{"compound": "non-crystalline In-Zn oxide of metal composition In:Zn = 2:1", "system": "In atom (neighbours O at 2.14, 2.14, 2.21, 2.23, 2.26 and 2.29 Å; nearest metal Zn at 3.02 Å; 4.92 Å from the defect) at an O vacancy with one H 3.3 Å away (charge 0; as H on metal; the missing O was bonded to 1 In and 2 Zn; the metals nearest to the vacant site are In at 2.0 Å, In at 2.0 Å, In at 2.6 Å, In at 2.7 Å and In at 3.8 Å)", "method": "DFT-r2SCAN", "remark": "not checked against measurements; a learned potential made the glass; it may ionize in a larger cell; this method's Ga and In couplings were 30 to 70% too small in two measured radicals; the isotropic part lacks core polarization; this form is never the stable one in HSE06", "Fermi contact term for ¹¹⁵In [MHz]": 97.0, "smallest-magnitude principal value of the ¹¹⁵In hyperfine tensor [MHz]": 94.0, "middle eigenvalue of the In-115 hyperfine matrix (ordered by magnitude) [MHz]": 94.0, "largest-magnitude principal value of the ¹¹⁵In hyperfine tensor [MHz]": 103}